DFT results

crystal & system & theory & remark & QCC C_Q for Zn-67 [MHz] \\
\hline
amorphous InGaZnO4 of low density (5.53 g/cm³) & Zn atom (bonded to 4 O at 1.93 to 2.00 Å), defect-free, quenched sample 5 & HSE06 on r²SCAN geometries & such values missed their lab check; a learned potential made the glass & 21.0 \\